| Compound | Space group | Theory | Result |
|---|---|---|---|
| PdMo<sub>2</sub>Nb<sub>3</sub> | P4/mmm, tetragonal | r2SCAN | bulk modulus 209 GPa |
| IrFeNbMg | F-43m, cubic | r2SCAN+SOC | magnetic anisotropy constant -6.16 MJ/m³; magnetic anisotropy energy -2.3 meV per magnetic atom |